DFT results

When zirconium hafnium yttrium oxide glass (Zr0.52Hf0.26Y0.22O1.89) is calculated with r2SCAN+rVV10 (remark: a learned potential made the glass), the density is 6.399 g/cm³, the Young's modulus is 125.691 GPa, the mean coordination of the cations is 6.452, the mean bond length is 2.164 Å and the formation energy is -3.722 eV/atom.